First-principles data

With r2SCAN, we obtain for a neutral O vacancy in 6H-BaRuO3 (P63/mmc) (site 6h at 0.51 0.03 0.25, O-rich) a unrelaxed formation energy of 3.77 eV and a change of net moment of 0.0 μB. With r2SCAN, we obtain for the neutral Ge vacancy (Vac_{Ge}) in HfVGe (P4/nmm) (under germanium-rich conditions) a unrelaxed formation energy of 4.31 eV and a change of net moment of 0.0 μB. With r2SCAN, we obtain for the neutral Ba vacancy (VBa) in Ba2Mg12Al5 (R-3m) (under barium-rich conditions) a unrelaxed formation energy of 2.95 eV. Calculations on the neutral Sr vacancy (VSr) in SrCo2As2 (I4/mmm) (under strontium-rich conditions) with r2SCAN yield a unrelaxed formation energy of 2.96 eV and a change of net moment of 0.0 μB.